Calculated properties

Q: What does PET-MAD-S 1.6 (machine-learned potential) give for Zr2PtSi2 in Immm?
A: The lowest zone-center optical phonon frequency (negative if imaginary) is 118.0 cm-1.

Q: What does PET-OMat-S (machine-learned potential) give for Pd3Ni in I4/mmm, No. 139?
A: The lowest zone-center optical phonon frequency (negative if imaginary) is 123.5 cm-1.

Task: estimate the DFT-PBEsol result for Sc4IrCoNi2 in R-3m, No. 166.
Answer: lowest zone-center optical phonon frequency (negative if imaginary) 103.0 cm-1

Task: estimate the DFT-PBEsol result for MgPd2As in Pnma, No. 62.
Answer: lowest zone-center optical phonon frequency (negative if imaginary) 56.54 cm-1

Task: estimate the DFT-PBEsol result for Y3AgAl3Ge2 in P-62m, No. 189.
Answer: lowest zone-center optical phonon frequency (negative if imaginary) 93.66 cm-1

Q: What does DFT-PBEsol give for YAuCuSi2 in I-4m2?
A: The lowest zone-center optical phonon frequency (negative if imaginary) is 95.40 cm-1.

Q: What does DFT-PBEsol give for ZnGaSnSb3 in Imm2, No. 44?
A: The lowest zone-center optical phonon frequency (negative if imaginary) is 37.52 cm-1.

Task: estimate the SevenNet-l3i5+D3(BJ) (machine-learned potential) result for Rb4KF5 in I4/mmm.
Answer: lowest zone-center optical phonon frequency (negative if imaginary) 35.78 cm-1

Q: What does DFT-PBEsol give for Fr2NiCl6 in Fm-3m?
A: The lowest zone-center optical phonon frequency (negative if imaginary) is 40.25 cm-1 and the refractive index difference ne − no is 0.000.

Task: estimate the PET-OMAD-S (machine-learned potential) result for Y2GaSi2 in Immm.
Answer: lowest zone-center optical phonon frequency (negative if imaginary) 97.27 cm-1

Task: estimate the DFT-PBEsol result for Ba2SrMg in P4/mmm, No. 123.
Answer: lowest zone-center optical phonon frequency (negative if imaginary) 57.06 cm-1

Q: What does PET-OMAD-S+D3(BJ) (machine-learned potential) give for Bi2Sb4Se4Te5 in Cm, No. 8?
A: The lowest zone-center optical phonon frequency (negative if imaginary) is 39.82 cm-1.

Q: What does DFT-PBEsol give for Nb3MoRu2 in Cmmm, No. 65?
A: The lowest zone-center optical phonon frequency (negative if imaginary) is 119.7 cm-1.

Task: estimate the PET-MAD-S 1.6 (machine-learned potential) result for Ta4Mo5 in I4/mmm, No. 139.
Answer: lowest zone-center optical phonon frequency (negative if imaginary) 87.79 cm-1

Q: What does PET-OMAD-S (machine-learned potential) give for TiNb4Mo5 in P4/mmm, No. 123?
A: The lowest zone-center optical phonon frequency (negative if imaginary) is 40.55 cm-1.

Task: estimate the DFT-PBEsol result for Ti6RuCu5 in Cmm2, No. 35.
Answer: lowest zone-center optical phonon frequency (negative if imaginary) 60.23 cm-1